r2SCAN+rVV10 gives Im-3m Na(110) on Fm-3m Cu(100), fit 3 an interfacial work of separation of 1.32 J/m2, a shortest distance across the interface of 2.64 angstrom and a work function of Na minus that of Cu of -1.73 eV. r2SCAN+rVV10 gives P21/m ZrSe3(001) on F-43m ZnS(110) an interfacial work of separation of 0.341 J/m2, a shortest distance across the interface of 3.02 angstrom and a dipole-induced potential shift at the interface of -0.704 eV. r2SCAN+rVV10 predicts that the Pnnm FeP2(001)/Cmcm Ta3N5(001) interface, lattice match 3 has an interfacial work of separation of 2.26 J/m2, a shortest distance across the interface of 1.74 angstrom and a dipole-induced potential shift at the interface of 1.18 eV. r2SCAN+rVV10 gives the F-43m ZnTe(110)/R-3 Ba2BiSbO6(10-14) interface an interfacial work of separation of 0.527 J/m2, a shortest distance across the interface of 1.96 angstrom and a dipole-induced potential shift at the interface of 1.42 eV. r2SCAN+rVV10 gives the P6/mmm ZrB2(10-11)/P-3m1 TiSe2(0001) interface an interfacial work of separation of 1.17 J/m2, a shortest distance across the interface of 2.16 angstrom and a work function of ZrB2 minus that of TiSe2 of -1.39 eV. r2SCAN+rVV10 gives the Pm-3m HoRh(110)/Cmc2_1 ZrGeTe4(010) interface (remark: this method failed a lab check: work of separation) an interfacial work of separation of 1.37 J/m2. r2SCAN+rVV10 predicts that Fm-3m Ag(111) on I4/mcm Ba3SiO5(112) (remark: this method failed a lab check: work of separation) has an interfacial work of separation of 0.429 J/m2. r2SCAN+rVV10 gives Fm-3m ZrN(100) on Pmmn Ag3Sn(001) an interfacial work of separation of 1.50 J/m2, a shortest distance across the interface of 2.99 angstrom and a work function of ZrN minus that of Ag3Sn of -2.24 eV. r2SCAN+rVV10 gives the P6_3/mmc Mg(0001)/C2/c Pd5B2(11-1) interface an interfacial work of separation of 2.83 J/m2, a shortest distance across the interface of 2.48 angstrom and a work function of Mg minus that of Pd5B2 of -0.954 eV. r2SCAN+rVV10 predicts that the Fm-3m Cu(110)/P-4m2 InGaP2(100) [zincblende (110)] interface, lattice match 2 (remark: this method failed a lab check: work of separation) has an interfacial work of separation of 1.81 J/m2. r2SCAN+rVV10 gives the P-6m2 TaN(11-20)/I-42d CuGaSe2(103) interface (remark: this method failed a lab check: work of separation) an interfacial work of separation of 2.40 J/m2. r2SCAN+rVV10 gives the P-3m1 Zr5Te6(10-11)/P6/mmm SrPd5(10-10) interface an interfacial work of separation of 2.59 J/m2, a shortest distance across the interface of 2.50 angstrom and a work function of Zr5Te6 minus that of SrPd5 of -1.23 eV.